{"compound": "Si(100)-(2×1), with one Cl on each dimer atom", "system": "etch step (*Si)2SiCl2 + Cl(g) → (*Si)SiCl3 + *Si• (Cl• breaking the Si-Si back bond; once the site has reacted with 1 Cl2), 1.18 nm² cell", "method": "HSE06-D3(BJ)//r2SCAN+rVV10 with a ωB97M-V cluster correction", "remark": "not checked against measurements; includes the strain of a crowded layer; without the halogen atom's spin-orbit coupling", "adsorption energy before reaction (negative if bound) [eV]": -0.13}